[LDA] WMoS4 in Cm, sheet, 2 layers (remark: doubtful): IP = 5.6 eV
[PBE+D3(BJ)] MgO (magnesia) in Fm-3m: calculated E_gap = 4.9 eV [observed: band gap = 7.5 eV (cubic)]